Calculated properties

r2SCAN+rVV10 with HSE06 band edges gives C on Sb's site in Cs3Al2Sb3 [P21/m] (site 2e at 0.32 0.25 0.46, in the growth that favours it most) (remark: further charges may be stable) a formation energy with Fermi level in mid gap of 1.70 eV.